Compound	Case	Functional	Remark	Result
Si(100)-(2×1):H with one H per dimer atom	etch step (*Si)SiH3 → *SiH + SiH2(g) (SiH2 leaving; once the site has reacted with 2 H2), simulation box with 1.18 nm² in-plane area	HSE06-D3(BJ)//r2SCAN+rVV10	its k-points omit Γ, so the gap may be too wide; may include the relief of strain in an etched pit	calculated electronic gap of the thin product slab (surface states included, no gas-phase products present) 2.28 eV; highest occupied energy level of the slab relative to vacuum after the reaction step and removal of any gaseous product -5.53 eV; E_LUMO − E_vac of the slab (after the step, any gaseous product desorbed) -3.26 eV
α-quartz SiO2(0001) with 9.7 geminal silanols per nm²	etch step (*O)SiF3 + H2S(g) → *OH + SiF3(SH)(g) (H2S breaking the last Si-O back bond; once the site has reacted with 1 HF), 1.44 nm² cell	HSE06-D3(BJ)//r2SCAN+rVV10	-	calculated electronic band gap of the thin slab prior to the step, with surface states included 7.45 eV; vacuum-referenced highest occupied eigenvalue of the slab prior to the step -9.12 eV; slab LUMO energy vs. vacuum before the reaction step -1.66 eV; calculated electronic gap of the thin product slab (surface states included, no gas-phase products present) 7.42 eV; highest occupied energy level of the slab relative to vacuum after the reaction step and removal of any gaseous product -9.07 eV; E_LUMO − E_vac of the slab (after the step, any gaseous product desorbed) -1.65 eV
amorphous Si3N4 functionalized with NH2 (4.3/nm²) and NH (4.3/nm²)	etch step (*N)3SiF + H2O(g) → (*N)2SiF(OH) + *NH (H2O breaking the Si-N back bond), 1.16 nm² slab cell, reaction at the Si with starting bonds of 1.61 Å to F and 1.74, 1.74 and 1.75 Å to N, of which the 1.74 Å one is cleaved	HSE06-D3(BJ)//r2SCAN+rVV10	its edge-sharing tetrahedra may be unusually reactive; one patch of a glass that a learned potential made; one site of one small amorphous model; the surface is metastable, as it has a lower form	calculated energy gap E_g of the thin slab with its surface states after reaction, before product desorption 4.71 eV